Simulation summary

| formula | symmetry | case | theory | remark | result |
|---|---|---|---|---|---|
| Al diffusion along the (10-12)[1-210] symmetric tilt grain boundary in hcp Ru | - | - | r²SCAN | this method missed its lab check; may depend on the cell's width | activation energy difference relative to bulk diffusion, along the easiest direction -1.16 eV; minimum Q<sub>gb</sub> plus segregation energy, relative to lattice diffusion -1.75 eV |
| bare Ni(111) | - | ordered monolayer of the phosphonic acid C18H39O3P (R-PO(OH)2 → RPO3* + H2, R = octadecyl), 4.81 molecules per nm², 1 per cell | optB88-vdW on rev-vdW-DF2 geometries | this kind of calculation missed its lab check; such changes were mostly too negative; noisy by about 0.05 eV | overlayer-induced change in work function ΔW -1.13 eV |
| beta-Si3N4 | P63/m | C on N's site next to interstitial H, on the N site with 3 Si neighbours at a mean 1.73 Å, net spin 0 μB at charge +2 and 1 μB at charge +1, in a metastable form at charge +1 | r²SCAN | one charge is never the lowest (negative U); the pair isn't bound at some charges; one charge would lose its carrier to a band; such values missed their lab check | effective vibrational energy ħΩ of the charge +2 state along the +2/+1 configuration coordinate 60 meV; reorganisation energy λ for q = +1, starting at the q = +2 equilibrium geometry 3.22 eV; S<sub>HR</sub> in charge state +1, from the geometry of charge state +2 67; effective vibrational energy ħΩ of the charge +1 state along the +2/+1 configuration coordinate 46 meV; full width at half maximum of the emission band at 0 K for electron capture at charge +2 0.86 eV |
| Ti<sub>2</sub>AlN | No. 194 | fluorine trapped by the nitrogen vacancy, F uptake from HF with H<sub>2</sub> evolution, at a site bordered by 6 Ti, counting the cost of creating the vacancy by moving one N to its elemental phase | r2SCAN+rVV10 on rescaled r2SCAN geometries | not checked against measurements | solution energy without ZPE correction 4.07 eV; dissolution energy with r2SCAN zero-point correction 4.02 eV |
| amorphous In-Ga-Zn-O (In:Ga:Zn = 2:1:2) | - | O atom (bonded to 1 Ga and 2 Zn at 1.80 to 1.98 Å), pristine, quenched model 6 | r²SCAN | such values missed their lab check; a learned potential made the glass | ¹⁷O C_Q 5.17 MHz; η<sub>Q</sub> 0.46 |
| amorphous ternary oxide containing indium and gallium in a mole ratio of 2 to 1 | - | Ga atom (bonded to 4 O; 2.79 Å from the defect) at an O vacancy (charge +2; the missing O was bonded to 1 In and 2 Ga; nearest metals Ga at 2.1 Å, In at 2.2 Å, Ga at 2.6 Å, Ga at 2.8 Å and In at 3.6 Å) | HSE06 on r2SCAN geometries | such values missed their lab check; a learned potential made the glass; includes a lasting rearrangement of the glass; the sign means little, as η is near 1 | ⁷¹Ga quadrupolar coupling constant C_Q 21.3 MHz |
| elementary step SiH<sub>2</sub>Cl<sub>2</sub>* → SiH<sub>2</sub>Cl* + Cl* on the Cl-precovered (9.1 per nm²) Si-terminated NbSi<sub>2</sub>(10-12) surface | - | surface cell area 1.53 nm² | r2SCAN+rVV10//rev-vdW-DF2 | the same calculation in rev-vdW-DF2 missed its lab check on clean surfaces' barriers; the surface itself rearranges; the layer rearranges into a higher form than its reference, and a lower one may exist; an adsorbed state may be short-lived; the layer has a lower arrangement that the search missed; counts from the reactant's rearranged layer; the top may be too high, as its layer is in a higher form than the reactant's; the search may have missed a lower arrangement of the layer; may include a further rebuilding of the surface; only an estimate, as no saddle converged | reverse activation barrier from the separately adsorbed products 1.96 eV |
| amorphous ternary oxide containing indium and zinc in a mole ratio of 5 to 1 | - | O atom (bonded to 4 In at 2.13 to 2.28 Å), pristine, quenched model 3 | r²SCAN | such values missed their lab check; a learned potential made the glass | ¹⁷O C_Q 3.58 MHz; η<sub>Q</sub> 0.79 |
| Zn2SnO4 (P4122) with Zr on 12.5% of the Zn sites (3.1×10²¹ cm⁻³) | - | periodic array of neutral dopants, site beside 4 O, at the undoped r2SCAN lattice, site symmetry 1, no spin-orbit coupling | LAK on r2SCAN geometries | not checked against measurements; the host is distorted throughout the cell; another form is close in energy, and other methods may prefer it | shift of the lowest VBM sublevel (doped − undoped) -0.213 eV; spectral weight carried by the lowest component of the split valence band maximum 16 %; dopant-induced energy shift of the second-lowest-lying state split from the valence-band edge -0.042 eV; spectral weight carried by the second-lowest component of the split valence band maximum 23 %; energy shift with doping of the third-lowest level split from the valence band edge 0.036 eV; share of spectral weight in the third-lowest sublevel of the split VBM 26 % |
| unsupported (0001) film of hexagonal (P-3m1) La<sub>2</sub>O<sub>3</sub>, 4 cation layers thick | - | per face, 3 O removed and 2 N added, repeated 1 times, per 53 Å² cell, 2×2 periodicity, orientation indexed to a = 3.9 Å, b = 3.9 Å, c = 6.1 Å | r2SCAN+rVV10 | not checked against measurements | vertical distance from cation layer 1 to cation layer 2, counted from the surface and averaged over the upper and lower faces 2.984 Å; vertical distance from cation layer 2 to cation layer 3, counted from the surface and averaged over the upper and lower faces 3.121 Å |
| W2N | I41/amd | free-standing 0.57 nm diameter [100] nanowire, 9 atoms per repeat, as W6N3 | RPBE on rescaled r2SCAN geometries | partly reconstructed from the ideal cut | maximum magnetic moment per atomic site 0.22 μB; minimum local magnetic moment (negative if antiparallel to the largest) -0.06 μB; summed site magnetic moments Σm_i per 9-atom cell 0.52 μB |
| transition state of the gas-phase ligand exchange Rh(Me-amd)(CO)2 + AlCl3 → RhCl(CO)2 + Al(Me-amd)Cl2 | - | singlet path, step 1 of 2; Me-amd: N,N'-dimethylacetamidinate | ωB97X-D3(BJ) | - | Al-N bond distance (bond that forms during the reaction) 1.89 Å; aluminum-nitrogen bond order from Mayer analysis for the bond that the reaction forms 0.71 |
| bixbyite Y<sub>2</sub>O<sub>3</sub> | - | Sn substituting for Y, Y site, CN = 6 (O), d<sub>avg</sub> = 2.28 Å, M = 0 μB (q = +1), 1 μB (q = 0) | HISS | one charge is never the lowest (negative U); such values missed their lab check | vertical photoionisation energy for electron release from charge state 0 2.83 eV |
| hafnon (HfSiO<sub>4</sub>) | - | La-H pair (La<sub>Hf</sub>–H<sub>i</sub>), charge 0, atom: O with 1 Si at 1.60 Å, 1 Hf at 2.15 Å and 1 La at 2.29 Å, 2.3 Å from the defect | HSE06 ΔSCF on r2SCAN geometries | such values missed their lab check | binding-energy shift of the O 1s photoemission peak from its position in the defect-free material -0.45 eV |
| GaAs | - | As-Te pair (As<sub>Ga</sub>–Te<sub>As</sub>), charge 0, spin 1/2, about C3v symmetry, nucleus: Ga with 4 As at 2.45 to 2.46 Å, 3.18 Å from the atom with the most spin, mean of 3 alike | DD-PBE0 on HSE06 geometries | - | Voronoi spin population of the atom 0.012 electrons |
| amorphous Ta72N18O10 | - | melt-quenched | PBEsol | a learned potential made the glass | mass density (ρ<sub>m</sub>) 15.2 g/cm^3 |
| decomposition step of surface-bound cyclic CCHCHCH(O)CHCH to cyclic CCCHCH(O)CHCH plus adsorbed H on Ir(100) | - | - | RPBE//rev-vdW-DF2 | not checked against measurements | energy of reaction with all species adsorbed separately -0.07 eV |
| ordered Mg<sub>0.5</sub>Zn<sub>0.5</sub>Se | No. 115 | P substituting for Mg, ordered alloy, under the most favorable growth conditions for the defect, Δμ_P = 0 eV and Δμ_Mg = -2.6 eV relative to the elemental phases | r2SCAN+rVV10 with HSE06 band edges | an unsure finite-size correction; not checked against measurements | energy of formation for net charge +3 with the electron chemical potential at the VBM -0.45 eV |
| PtAl | P213 | free-standing 0.73 nm thick (100) film, 6 atomic layers, both faces Al/Pt-terminated and cut 0.92 Å above the next Al/Pt layer, with 4.2 H atoms/nm² adsorbed in an ordered layer on the top face, 300 K, current along the less conductive in-plane <100> axis | PBEsol + non-self-consistent spin-orbit coupling on rescaled r2SCAN geometries | not checked against measurements | G<sub>ball</sub>/W 2.86 G₀/nm; Sharvin conductance per unit cross section G<sub>Sh</sub>/A 0.303 ×10¹⁵ S/m²; (G<sub>bal</sub>/A)/(G<sub>bal</sub>/A)_bulk 1.54; conductivity ratio σ/σ<sub>bulk</sub> assuming equal, constant relaxation times 1.44; ballistic conductance relative to the clean film along the same crystal direction 0.698 |
| amorphous In-Ga-Zn-O (In:Ga:Zn = 1:4:1) | - | O atom (bonded to 3 Ga; to 3 Ga and 1 Zn without the defect; 1.65 Å from the defect) at interstitial H (charge -1; as a hydroxyl; nearest metals Ga at 2.3 Å, Ga at 2.5 Å, Ga at 2.5 Å, Ga at 2.6 Å and Ga at 2.7 Å) | LAK on r2SCAN geometries | such values missed their lab check; a learned potential made the glass; it may ionize in a larger cell; metals trap two of the electrons, and in HSE06 such forms are almost never as stable as charge +1 | ¹⁷O C_Q 3.72 MHz |
| amorphous HfOF2 | - | reaction HfI2* + F* + HI(g) → HfI3* + HF(g) at a top Hf atom (originally bonded to 6 F), 1.39 nm² cell | r2SCAN+rVV10 | not checked against measurements; a state may be metastable; one site of one small amorphous model | reaction energy for uptake of the ligand 0.59 eV |
| VSi2 | P6222 | interstitial C, most stable site, C next to 4 Si and 4 V | r²SCAN | - | smallest ħω of the three localized C modes in a rigid host lattice 54 meV; intermediate ħω of the three localized C modes in a rigid host lattice 69 meV; energy of the highest of the three local vibrational modes of C in a frozen host lattice 78 meV |
| GaN | - | F-Mg pair (F<sub>N</sub>–Mg<sub>Ga</sub>), charge 0, spin 1/2, about C1 symmetry, nucleus: F with 1 Mg at 1.99 Å and 2 Ga at 2.02 to 2.03 Å, part of the defect, 2.69 Å from the atom with the most spin | HSE06 | this charge is never the stable one | Voronoi spin population of the atom 0.128 electrons; integrated s spin density inside the atomic PAW sphere 0.012 electrons; integrated p spin density inside the atomic PAW sphere 0.034 electrons |
| β-Ga<sub>2</sub>O<sub>3</sub> | - | Be-Cl pair (Be<sub>Ga</sub>–Cl<sub>O</sub>), charge 0, on the Ga site with 4 O at 1.84 to 1.87 Å and the O site with 3 Ga at 1.84 to 1.94 Å, atom: Be with 3 O at 1.59 to 1.63 Å and 1 Cl at 2.21 Å, part of the defect | r²SCAN | - | ground-state partial charge on beryllium from Bader analysis 1.73 e |
| InP | F-43m | ordered alloy with Si on 1 of 8 In sites, neutral In7SiP8 cell of symmetry F-43m, in tension along [111], other stresses relaxed | r²SCAN | - | true tensile stress σ at ε = 15% 11.1 GPa; true tensile stress σ at ε = 15.6% 11.2 GPa; true tensile stress σ at ε = 16.2% 11.3 GPa; true tensile stress σ at ε = 17.5% 11.5 GPa; true tensile stress σ at ε = 20% 11.4 GPa; true tensile stress σ at ε = 22.5% 9.91 GPa |
| bulk diffusion of Bi in Cu | - | - | r²SCAN | this method missed its lab check | Q<sub>d</sub>, including any defect formation 1.46 eV |
| a single Pt adatom on Al(111) under 3% of biaxial compression | - | - | transition-state theory on RPBE with r2SCAN+rVV10's prefactor | not checked against measurements; the prefactor is assumed, and may be tenfold off | adatom-surface atom exchange rate per path at 25 °C 73000 s⁻¹; adatom-surface atom exchange rate per path at 100 °C 2.4e+06 s⁻¹; adatom-surface atom exchange rate per path at 250 °C 1.2e+08 s⁻¹; adatom-surface atom exchange rate per path at 400 °C 1.1e+09 s⁻¹ |
| TiN | No. 225 | ordered alloy formed by replacing 1 out of every 8 N atoms with Cl, neutral Ti8N7Cl cell of symmetry Fm-3m, in tension along [100], other stresses relaxed | r²SCAN | - | [010] lateral strain at a longitudinal tensile strain of 1% -0.2 %; [010] lateral strain at a longitudinal tensile strain of 2.5% -0.4 %; [010] lateral strain at a longitudinal tensile strain of 5% -0.8 %; [010] lateral strain at a longitudinal tensile strain of 7.5% -1.2 %; [010] lateral strain at a longitudinal tensile strain of 10% -1.6 %; [010] lateral strain at a longitudinal tensile strain of 12.5% -1.9 % |
| amorphous ternary oxide containing indium and gallium in a mole ratio of 1 to 5 | - | O atom (bonded to 3 Ga; to 1 In and 3 Ga without the defect; 3.42 Å from the defect) at an O vacancy with two H 4.2 and 7.2 Å away (charge +2; as one H on metal and a hydroxyl; the missing O was bonded to 3 Ga; the metals nearest to the vacant site are Ga at 1.9 Å, Ga at 2.2 Å, Ga at 2.3 Å, Ga at 3.0 Å and Ga at 3.0 Å) | r²SCAN | such values missed their lab check; a learned potential made the glass | ¹⁷O C_Q 4.87 MHz; η<sub>Q</sub> 0.09 |
| wurtzite GaN with Li on 4.17% of the cation sites and P on 4.17% of the cation sites | - | stress-free, one quasi-random Ga44Li2P2N48 cell, lowest unconstrained path found for polarization reversal in 48 formula units | r²SCAN | not checked against measurements | energy barrier for polarization reversal 110.6 meV per formula unit |
| reactant complex of the gas-phase oxygen transfer Ir(C2H4)(acac) + N2O → IrO(C2H4)(acac) + N2 | - | singlet; acac: acetylacetonate | r2SCAN-D4//ωB97X-D3(BJ) | not checked against measurements; strong spin-orbit coupling is left out | enthalpy relative to the separated reactants at 298 K -159.5 kJ mol⁻¹ |
| 3C-SiC | F-43m | Ni on Si's site, 3C polytype, charge -1, spin 3/2, about Td symmetry, nucleus: Si with 4 C at 1.88 to 1.89 Å, 6.16 Å from the atom with the most spin, mean of 12 alike | DD-PBE0 on HSE06 geometries | the isotropic part lacks core polarization | isotropic part of the ²⁹Si hyperfine tensor -0.42 MHz; silicon-29 dipolar hyperfine coupling constant (A∥ − A<sub>iso</sub>)/2 -0.18 MHz |